Simulation summary

amorphous Si3N4, surface groups: 4.3 NH2/nm² + 4.3 NH/nm², chlorotrimethylsilane adsorbed, surface cell area 1.16 nm², p = 10 Pa by transition-state theory on r2SCAN+rVV10 (remark: not checked against measurements; one patch of a glass that a learned potential made; the slab has a lower form) -> log10 of the equilibrium fractional coverage by the intact molecule at 250 °C, ignoring reactions -7.5